Computed values

TaMoN₂ (space group P3m1, No. 156); GGA-PBEsol; density of states within about 0.2 eV of the Fermi level: 0.626 states/eV per atom; mean Fermi velocity: 3.020 10⁵ m/s; shear modulus (Hill average): 53.81 GPa; Young's modulus (Hill average): 151.1 GPa; elastic constant C11: 342.7 GPa; elastic constant C12: 143.2 GPa
CoAl₆ (space group C2/m, No. 12); MACE-MPA-0 (machine-learned potential); shear modulus (Hill average): 28.29 GPa; Young's modulus (Hill average): 77.76 GPa
Si₃GeSn₂ (space group I4̄m2, No. 119); PET-MAD-S 1.6 (machine-learned potential); shear modulus (Hill average): 35.22 GPa; Young's modulus (Hill average): 89.34 GPa; elastic constant C11: 113.5 GPa; elastic constant C12: 31.14 GPa; elastic constant C13: 47.73 GPa; elastic constant C33: 98.06 GPa
Bi₅SbTe₉ (space group Cm, No. 8), free-standing 2D crystal, 1-layer slab; r2SCAN+D3(BJ); computed band gap: 1.1 eV
orthorhombic PtSi (010) surface (space group Pnma, No. 62), slab thickness = 3.6 Å; SevenNet-l3i5 (machine-learned potential); surface energy: 1.1 J/m²
TaMo₅ (space group Cmmm, No. 65); GGA-PBE; volume: 16 Å³ per atom
ordered Zr₀.₅Ti₀.₅Sn (100) surface (space group Pmn2₁, No. 31), slab thickness = 6.3 Å; r²SCAN (remark: doubtful: it includes the strain energy of another functional's geometry); surface energy: 1.2 J/m²
monoclinic InSe (space group C2/m), sheet, 3 layers; PBE+D3(BJ); cleavage energy: 0.5 J/m²
NbWS₂Se₂ (space group Pm, No. 6), free-standing 2D crystal, 2 layers thick; PBE+D3(BJ); mean distance to the nearest neighbour: 2.459 Å; height between the outermost atoms: 9.430 Å; mean spacing of the layers: 6.100 Å
AlIn₃P₂O₁₀ (space group P1, No. 1); r²SCAN; density: 4.970 g/cm³; mean distance to the nearest neighbour: 1.694 Å; lattice constant a: 5.069 Å; lattice constant b: 6.562 Å; lattice constant c: 6.929 Å; mean distance from In to its 5 nearest neighbours: 2.304 Å
chalcopyrite MgSiP2 (space group I-42d); GGA-PBEsol; elastic constant C44: 50.04 GPa; Poisson's ratio (Hill average): 0.315; longitudinal speed of sound in a polycrystal: 7.186 km/s; transverse speed of sound in a polycrystal: 3.736 km/s; elastic Debye temperature: 453.2 K
GaAl₅P₆ (space group P3m1, No. 156), neutral antisite aluminum on the phosphorus sublattice (Al_P) (site 5 of 6), 36 atoms per supercell, pure elements as reference; GGA-PBEsol; formation energy: 3.3 eV
LiZn (001) surface (space group Fd3̄m, No. 227), slab thickness = 7.4 Å; DFT-LDA; surface energy: 1.1 J/m²
GeSi4 (space group Cm), neutral Cu interstitial, 30-atom cell; GGA-PBEsol; computed widest gap near the Fermi level: 0.244 eV; computed gap between filled and empty levels: 0.000 eV; vs lab value: Si0.8Ge0.2 (alloy, amorphous): optical gap = 1.62 eV (film, hydrogenated (a-Si1-xGex:H), glow discharge)
WSiC₂ (space group R3m, No. 160); PET-MAD-S 1.6 (machine-learned potential); formation energy: 0.2 eV per atom
Si₂CO₆ (space group C2, No. 5); GGA-PBEsol; computed widest gap near the Fermi level: 6.158 eV; computed gap between filled and empty levels: 6.158 eV